[r2SCAN+rVV10] pyrochlore Ca2Ta2O7(110) surface: ionization energy = 5.03 eV
[HSE06] Cs2InAlF6 (Fm-3m, #225): theoretical band gap = 5.58 eV
[r2SCAN+rVV10] Cd3Sn2TeI4Br4 (P-3m1, #164): energy of formation = -0.72 eV/atom
[HSE06] K16Mo7O29 (Pm, #6): theoretical least direct gap = 3.02 eV
[r2SCAN] Ta2BN (Cmcm): net moment = 0.00 μB/atom
[r2SCAN] Rh3Cu (I4/mmm): shear modulus = 112 GPa, Young's modulus = 291 GPa
[r2SCAN] LaRhPdSi2(103) surface (I-4m2, #119): surface energy = 1.16 J/m2
[HSE06] Bi3SbSe6 (P21/m): theoretical least direct gap = 1.22 eV
[r2SCAN+rVV10] La2RuIr5 (P-3m1) (remark: the magnetic order is undecided): net moment = 0.12 μB/atom
[r2SCAN] La2O3 (R-3m, #166): shear modulus = 34 GPa, Young's modulus = 94 GPa
[r2SCAN] LaTaO4 (P21, #4): bulk modulus = 151 GPa
[HSE06] Li6Gd2UN6 (P-31m, #162): theoretical band gap = 2.42 eV
[r2SCAN] ScHf3C4 (P21/m, #11): net moment = 0.00 μB/atom
[r2SCAN] Fe4CoZn4 (I4/mmm, #139): energy of formation = 0.00 eV/atom
[r2SCAN] V6MoTc2 (C2/m, #12): volume = 13.6 Å³/atom
[r2SCAN] RhVO4 (Cc, #9): volume = 10.3 Å³/atom
[RPBE] RbAcSiO4(210) surface (Pnma, #62) (remark: relaxed again to a c axis 10% longer than its try's): adsorption energy of H by RPBE = 1.19 eV
[r2SCAN] Al2HfO5 (Cmcm, #63): electronic permittivity = 3.34, lowest optical vibration at Γ = 52 cm⁻¹, highest vibration at Γ, with the longitudinal shift = 932 cm⁻¹
[r2SCAN] MoPt2-type VPt2 (Immm), (031) surface: work function = 4.94 eV
[r2SCAN] C16 CuAl2(110) surface, slab: large: adsorption energy of F by r2SCAN = -1.94 eV
[r2SCAN] ScZrW3C5 (P3m1, #156): volume = 11.1 Å³/atom
[r2SCAN] Tm8Ru3Pt21 (Fm-3m, #225): volume = 16.6 Å³/atom
[r2SCAN] AgCO2 (P21/c): density = 5.18 g/cm³, energy above competing phases = 184 meV/atom, cohesive energy = 4.86 eV/atom
[PBEsol] Cu5S3 (P63/mmc, #194): shear modulus = 21 GPa, Young's modulus = 59 GPa